Calculated properties

Calculations on Ti$_{2}$MoC$_{2}$Si (space group P6$_{3}$mc, #186) with PW91 (remark: doubtful: it includes the strain energy of another functional's geometry) yield an energy of formation of -0.73 eV per atom.

With RPBE, we obtain for ordered PtGe$_{0.5}$Si$_{0.5}$ (space group Pmn2$_{1}$, #31) a volume of 16.4 Å³ per atom.

With MACE-MPA-0 (machine-learned potential), we obtain for Mg$_{4}$GeHfO$_{8}$ (space group P3m1, #156) a volume of 11.9 Å³ per atom.

With PBE+D3, we obtain for InSe (space group P6$_{3}$/mmc, #194) (starting prototype: wurtzite) a volume of 31.0 Å³ per atom.

With PBEsol, we obtain for ordered Hf$_{0.75}$Zr$_{0.25}$O$_{2}$ (space group P-4m2, #115) a lowest optical phonon at the zone centre (negative if imaginary) of 38.82 cm⁻¹, a mean electronic relative permittivity of 5.249, a long-wavelength refractive index (mean over directions) of 2.291 and a birefringence (extraordinary less ordinary index) of -0.110.

With PBE0@PBE, we obtain for LiAsO$_{2}$ (space group R-3m, #166) a theoretical smallest direct gap of 3.314 eV.

Calculations on Ga$_{3}$AlP$_{3}$Sb (space group Pmm2, #25) (at the lattice parameters of Ga$_{3}$AlAs$_{3}$Sb) with LDA (remark: doubtful: the gap is so narrow that the bands may be inverted) yield a mean electron mass of 0.04 electron masses.

With r2SCAN, we obtain for AlB$_{3}$N$_{2}$P$_{2}$ (space group Cm, #8) an energy of formation of -0.53 eV per atom.

Calculations on Mg$_{2}$SiGeN$_{4}$ (space group Pc, #7) (-0.75% equibiaxial strain in (010)) with HSE06@PBE yield a theoretical band gap of 4.90 eV.

With LDA, we obtain for GaP (space group R-3m) (at 12 GPa) a hole mass (harmonic mean over directions) of 0.244 m_e. Experimentally, GaP (F-43m) at ambient pressure has a hole mass of 0.5 m_e (298 K).

Calculations on ordered TiSi$_{0.75}$Ge$_{0.25}$ (space group Pmmm, #47) (under biaxial strain of +2% in the (010) plane, other dimensions fixed) with PET-OMat-S (machine-learned potential) yield an energy relative to the unstrained cell of 12.31 meV/atom and a mean in-plane stress, positive in tension of 6.224 GPa.

Calculations on La$_{2}$CoIn$_{5}$Ga$_{5}$ (space group I-4m2, #119) (-1% equibiaxial strain in (100)) with r2SCAN yield a volume of 22.7 Å³ per atom.